## zinc-blende AsGa in F-43m, no. 216, point defect C_i, neutral defect with 2 unpaired electrons, concentration 1 × 10²⁰ cm⁻³
PBEsol (partly with r2SCAN force constants) + T-matrix and Boltzmann transport results
remark: the same calculation in r2SCAN missed its lab check; leaves out scattering by the defect's spin or reorientation; from a small supercell, whose images affect the defect strongly
lattice thermal conductivity at room temperature with defect scattering from force-constant changes only (defect mass neglected): 21.0 W m-1 K-1

## β-N4Si3 in P63/m, no. 176, point defect As_Si, As shifted off its lattice site (interstitial-like, adjacent vacancy), net defect charge -3, no phonon scattering by carriers, direction-averaged
r2SCAN + T-matrix and Boltzmann transport results
remark: this method missed its lab check on dopants that give free carriers; the defect's scattering is probably a little low; this method makes the pure crystal's conductivity far too high
phonon thermal conductivity at room temperature and a defect density of 1 × 10¹⁷ cm⁻³: 204 W m-1 K-1
phononic thermal conductivity at room temperature with 1 × 10¹⁸ defects per cubic centimeter: 195 W m-1 K-1
κ_L at room temperature with 1 × 10¹⁹ defects/cm³: 145 W m-1 K-1
κ_L at room temperature with 1 × 10²⁰ defects/cm³: 62.6 W m-1 K-1

## 4H-CSi, point defect Cr_C, 4H structure, k-site C replaced by Cr at 1x10^20 cm^-3, charge-neutral, spin state 2S = 2, relaxed to an off-site interstitial-plus-vacancy-type configuration
PBEsol (partly with r2SCAN force constants) + T-matrix and Boltzmann transport results
remark: the same calculation in r2SCAN missed its lab check; leaves out scattering by the defect's spin or reorientation; from a small supercell, whose images affect the defect strongly
κ_lat perpendicular to c at room temperature: 153 W m-1 K-1
phonon thermal conductivity parallel to the c-axis at room temperature: 140 W m-1 K-1

## wurtzite GaN in P63mc, no. 186, point defect Ni_Ga, orientation-averaged, defect charge -1, spin moment 2 μ_B, concentration 1·10²⁰ cm⁻³, neglecting scattering by free electrons and holes
PBEsol (partly with r2SCAN force constants) + T-matrix and Boltzmann transport results
remark: the same calculation in r2SCAN missed its lab check on dopants that give free carriers; leaves out scattering by the defect's spin or reorientation; from a small supercell, whose images affect the defect strongly; sensitive to a small gap between the defect's levels
lattice thermal conductivity at room temperature with defect scattering from the mass difference only: 213 W m-1 K-1

## GaInO4Zn in R3m, no. 160, point defect Mg_i, modeled as ordered, q = +2 defects at 1E20/cm³, no phonon scattering by electrons or holes
HSE06 (partly with r2SCAN force constants) + T-matrix and Boltzmann transport results
remark: the same calculation in r2SCAN missed its lab check on dopants that give free carriers; the defect's scattering is probably a little low; the real, disordered material conducts heat much less well
phonon thermal conductivity parallel to the c-axis at room temperature: 15.0 W m-1 K-1

## w-AlN, point defect Cr_Al, defect conc. 1E20/cm3, q = -1, 4 unpaired e⁻, excl. free-carrier scattering
r2SCAN + T-matrix and Boltzmann transport results
remark: this method missed its lab check on dopants that give free carriers; the defect's scattering is probably a little low; leaves out scattering by the defect's spin or reorientation
κ_lat perpendicular to c at room temperature: 134 W m-1 K-1
phonon thermal conductivity parallel to the c-axis at room temperature: 139 W m-1 K-1

## bixbyite In2O3 in Ia-3, no. 206, point defect As_O, q = +3, As displaced from the lattice site on relaxation, similar to a vacancy–interstitial complex, without phonon–carrier scattering
HSE06 (partly with r2SCAN force constants) + T-matrix and Boltzmann transport results
remark: the same calculation in r2SCAN missed its lab check on dopants that give free carriers; the defect's scattering is probably a little low; rough, as it's largely extrapolated to long waves
lattice thermal conductivity (LTC) with 1 × 10^21 defects/cm^3 at room temperature: 3.39 W m-1 K-1

## diamond cubic Si in Fd-3m, no. 227, point defect Br_Si, charge state +2, 1 unpaired electron, free-carrier scattering neglected
PBEsol (partly with r2SCAN force constants) + T-matrix and Boltzmann transport results
remark: the same calculation in r2SCAN missed its lab check on dopants that give free carriers; leaves out scattering by the defect's spin or reorientation; rough, as it's largely extrapolated to long waves; from a small supercell, whose images affect the defect strongly
lattice thermal conductivity (LTC) with 1 × 10^21 defects/cm^3 at room temperature: 18.4 W m-1 K-1

## α-Ga2O3, point defect B_Ga, charge state +4, off-center B, free-carrier scattering neglected, defect concentration 1×10²⁰ cm⁻³
HSE06 (partly with r2SCAN force constants) + T-matrix and Boltzmann transport results
remark: the same calculation in r2SCAN missed its lab check on dopants that give free carriers; the defect's scattering is probably a little low; rough, as an atom is too loosely held to be harmonic
κ_lat perpendicular to c at room temperature: 8.03 W m-1 K-1
phonon thermal conductivity parallel to the c-axis at room temperature: 9.33 W m-1 K-1

## rutile O2Sn, point defect Ni_i, orientation-averaged, defect charge +2, spin moment 2 μ_B, concentration 1·10²⁰ cm⁻³, neglecting scattering by free electrons and holes
r2SCAN + T-matrix and Boltzmann transport results
remark: this method missed its lab check on dopants that give free carriers; the defect's scattering is probably a little low; leaves out scattering by the defect's spin or reorientation
lattice thermal conductivity at room temperature with a boundary scattering length of 20 nm: 9.48 W m-1 K-1
lattice thermal conductivity at room temperature with a boundary scattering length of 100 nm: 16.4 W m-1 K-1
lattice thermal conductivity at room temperature with a boundary scattering length of 1000 nm: 25.2 W m-1 K-1

## C in Fd-3m, no. 227, point defect Cu_i, electrically neutral, paramagnetic with 1 unpaired e⁻
PBEsol (partly with r2SCAN force constants) + T-matrix and Boltzmann transport results
remark: the same calculation in r2SCAN missed its lab check; leaves out scattering by the defect's spin or reorientation; rough, as it's largely extrapolated to long waves; rough, as its electronic state depends on the k-points; the force constants are rough
lattice thermal conductivity (LTC) with 1 × 10^21 defects/cm^3 at room temperature: 80.7 W m-1 K-1

## alpha-Al2O3 in R-3c, no. 167, point defect Se_O, defect charge +4, off-center Se resembling an interstitial next to a vacancy, scattering by free carriers excluded, 1e20 defects per cm³, mean over crystal directions
r2SCAN + T-matrix and Boltzmann transport results
remark: this method missed its lab check on dopants that give free carriers; the defect's scattering is probably a little low
LTC at room temperature with the defect modelled solely by changes in interatomic force constants: 25.5 W m-1 K-1

## cubic BN, point defect Zn_i, charge state q = 0
HSE06 (partly with r2SCAN force constants) + T-matrix and Boltzmann transport results
remark: the same calculation in r2SCAN missed its lab check; rough, as it's largely extrapolated to long waves; from a small supercell, whose images affect the defect strongly
lattice thermal conductivity (LTC) with 1 × 10^21 defects/cm^3 at room temperature: 60.2 W m-1 K-1

## monoclinic ZrO2 in P21/c, C on O's site, threefold O site, charge -2, no free-carrier scattering, averaged over directions
PBEsol (partly with r2SCAN force constants) + T-matrix and Boltzmann transport results
remark: the same calculation in r2SCAN missed its lab check on dopants that give free carriers; the defect's scattering is probably a little low; the host's anharmonic force constants fit less well than usual
phonon thermal conductivity at room temperature and a defect density of 1 × 10¹⁷ cm⁻³: 10.7 W m-1 K-1
phononic thermal conductivity at room temperature with 1 × 10¹⁸ defects per cubic centimeter: 10.7 W m-1 K-1
κ_L at room temperature with 1 × 10¹⁹ defects/cm³: 10.5 W m-1 K-1
κ_L at room temperature with 1 × 10²⁰ defects/cm³: 9.37 W m-1 K-1
lattice thermal conductivity (LTC) with 1 × 10^21 defects/cm^3 at room temperature: 5.86 W m-1 K-1

## zinc-blende BP, point defect Mo_B, charge 0, 1 unpaired e⁻, defect conc. 1E20/cm³
HSE06 (partly with r2SCAN force constants) + T-matrix and Boltzmann transport results
remark: the same calculation in r2SCAN missed its lab check; leaves out scattering by the defect's spin or reorientation; rough, as its electronic state depends on the k-points; the force constants are rough
lattice thermal conductivity at room temperature with defect scattering from the mass difference only: 162 W m-1 K-1
LTC at room temperature with the defect modelled solely by changes in interatomic force constants: 205 W m-1 K-1

## zinc-blende GeSi in F-43m, Rh on Ge's site, ordered model, neutral, 1 unpaired electron, 1e20 defects/cm³
r2SCAN + T-matrix and Boltzmann transport results
remark: this method missed its lab check; leaves out scattering by the defect's spin or reorientation; rough, as its electronic state depends on the k-points; the real, disordered material conducts heat much less well
lattice thermal conductivity at room temperature with defect scattering from the mass difference only: 99.7 W m-1 K-1
LTC at room temperature with the defect modelled solely by changes in interatomic force constants: 33.4 W m-1 K-1

## m-HfO2, point defect N_O, 3-fold O site, q = +4, 1 unpaired electron, N displaced off the site like an interstitial adjacent to a vacancy, without free-carrier scattering, 1e20 cm⁻³, averaged over crystal directions
PBEsol (partly with r2SCAN force constants) + T-matrix and Boltzmann transport results
remark: the same calculation in r2SCAN missed its lab check on dopants that give free carriers; leaves out scattering by the defect's spin or reorientation; the host's anharmonic force constants fit less well than usual
lattice thermal conductivity at room temperature with defect scattering from the mass difference only: 13.1 W m-1 K-1

## wurtzite InN in P63mc, Zr on In's site, charge +1, no free-carrier scattering, 1e20 defects/cm³, averaged over directions
PBEsol (partly with r2SCAN force constants) + T-matrix and Boltzmann transport results
remark: the same calculation in r2SCAN missed its lab check on dopants that give free carriers; the host's gap nearly or wholly closes in this functional
lattice thermal conductivity at room temperature with defect scattering from the mass difference only: 100 W m-1 K-1

## zinc-blende GaSb in F-43m, N on Sb's site, neutral, 1e20 defects/cm³
r2SCAN + T-matrix and Boltzmann transport results
remark: this method missed its lab check
lattice thermal conductivity at room temperature with a boundary scattering length of 20 nm: 3.34 W m-1 K-1
lattice thermal conductivity at room temperature with a boundary scattering length of 100 nm: 6.86 W m-1 K-1
lattice thermal conductivity at room temperature with a boundary scattering length of 1000 nm: 14.2 W m-1 K-1

## MgO in Fm-3m, Cu on Mg's site, neutral, 1 unpaired electron, 1e20 defects/cm³
r2SCAN + T-matrix and Boltzmann transport results
remark: this method missed its lab check; leaves out scattering by the defect's spin or reorientation
lattice thermal conductivity at room temperature with defect scattering from the mass difference only: 46.0 W m-1 K-1
LTC at room temperature with the defect modelled solely by changes in interatomic force constants: 48.8 W m-1 K-1

## zinc-blende AlAs in F-43m, no. 216, point defect F_i, 1E20 defects/cc, defect charge -1, free-carrier scattering off
HSE06 (partly with r2SCAN force constants) + T-matrix and Boltzmann transport results
remark: the same calculation in r2SCAN missed its lab check on dopants that give free carriers; the defect's scattering is probably a little low
lattice thermal conductivity at room temperature with defect scattering from force-constant changes only (defect mass neglected): 47.1 W m-1 K-1

## zinc-blende AlSb, point defect Fe_Al, neutral defect with 5 unpaired electrons, concentration 1 × 10²⁰ cm⁻³
r2SCAN + T-matrix and Boltzmann transport results
remark: this method missed its lab check; leaves out scattering by the defect's spin or reorientation
lattice thermal conductivity at room temperature with defect scattering from the mass difference only: 54.4 W m-1 K-1
LTC at room temperature with the defect modelled solely by changes in interatomic force constants: 41.1 W m-1 K-1